Computed values

[PBEsol] Y-doped wurtzite AlN with Y on 8.33% of cation sites, confined to alternate (0001) planes, Al44Y4N48 cell at its equilibrium lattice parameters (remark: not checked against measurements): lattice constant a = 3.172 Å, lattice constant c = 5.032 Å